formula & symmetry & case & theory & lowest optical phonon at the zone centre (negative if imaginary) [cm⁻¹] \\
\hline
C$_4$H$_{12}$I$_4$N$_2$ & #2 & external pressure of 1.5 GPa & r²SCAN & 43.74 \\
CGaMnMo & #164 & - & GGA-PBEsol & 83.24 \\
Pb$_5$S$_3$Te$_3$Zn & #156 & - & SevenNet-l3i5 (machine-learned potential) & -45.91 \\
Ag$_4$AuCoSn$_6$ & #164 & - & MACE-MPA-0 (machine-learned potential) & 29.38 \\